Formula; Symmetry; Case; Functional; Remark; Result
CdCl2; -; atomically thin sheet; PET-MAD-S 1.6 (machine-learned potential); -; average in-plane Young's modulus Y2D 27.40 N/m
MnHgI2; C2/m; -; PBEsol; -; volume 33.1 Å^3/atom
GaAl3B2N6; P3m1; at p = 2.5 GPa; PBEsol; -; volume 9.0 Å^3/atom
Hf2SnSe6; P-31m; -; HSE06+D3(BJ); -; calculated band-gap energy 0.59 eV
SrCu2O3; Pmmn; +1.6% (010) biaxial strain, out-of-plane dimension fixed; PET-MAD-S 1.6 (machine-learned potential); -; "energy relative to the unstrained structure 4.457 meV/atom; mean in-plane stress σ∥ (positive = tensile) 3.263 GPa"
Pt3Rh3Al2; Pmmm; -; PET-OMat-S (machine-learned potential); -; "Voigt–Reuss–Hill shear modulus 78.96 GPa; isotropic Young's modulus in the Voigt–Reuss–Hill (VRH) scheme 211.1 GPa; Voigt-Reuss-Hill Poisson ratio ν_VRH 0.337; longitudinal sound velocity vl (polycrystalline) 4.860 km s⁻¹; vt (polycrystal) 2.412 km s⁻¹; elastic-constant Debye temperature TD 330.5 K"
BeZnSiGeAs4; C2; ordered I-4 structure; r²SCAN; -; volume 20.7 Å^3/atom
W2MoS4Se2; P-6m2; -; LDA; doubtful: it includes the strain energy of another functional's geometry; enthalpy of formation -0.90 eV atom⁻¹